Calculated properties

With r²SCAN, we obtain for RhAl (CsCl prototype), Σ5 (310)[001] symmetric tilt GB, Ru on Rh site (solute replacing Rh at 2.1 Å from the GB plane, coverage of 1 atom per 0.84 nm²) (remark: not checked against measurements) a segregation energy from a substitutional site in bulk RhAl (negative if bound) of 0.37 eV.
Calculations on Al_Rh at the RhAl(110)/α-quartz SiO2(0001) coincidence interface with O-terminated SiO2 (1 antisite/1.25 nm², 10:6 surface-cell match, twist angle 0°, strain in SiO2 of 0.9% and -1.1%) with r²SCAN (remark: not checked against measurements; an idealized interface, with no sites tried inside the SiO2; the partner has distorted) yield a segregation energy from a substitutional site in bulk RhAl (negative if bound) (most stable site) of -5.65 eV.